Computed values

[r2SCAN] rhombohedral Zn3CuBa4Si19 (10-11) surface (R3c): surface formation energy = 0.94 J/m²
[r²SCAN+rVV10] triclinic InPb5Cs6Br18 (11-1) surface (P-1): surface formation energy = 0.23 J/m²
[r2SCAN] monoclinic Pd2NiCo3 (001) surface (Pm): surface formation energy = 2.09 J/m²
[r2SCAN] orthorhombic MgBi2S4 (010) surface (Pnma): surface formation energy = 0.36 J/m²
[r2SCAN] rhombohedral Cu2HfScAs3 (01-15) surface (R3m): surface formation energy = 0.65 J/m²
[r2SCAN] monoclinic TiSi2O6 (10-1) surface (C2/c): surface formation energy = 1.37 J/m²
[RPBE] super-Cmcm InSb (100) surface: surface formation energy = 0.18 J/m²
[r2SCAN] cubic PdMgSe (210) surface (F-43m): surface formation energy = 0.43 J/m²